Simulation summary

monoclinic Sr6P3N in P21/c | r2SCAN meta-GGA | enthalpy of formation: -1.1 eV/atom
hexagonal BaZnOTe in P63mc | r2SCAN meta-GGA | enthalpy of formation: -1.8 eV/atom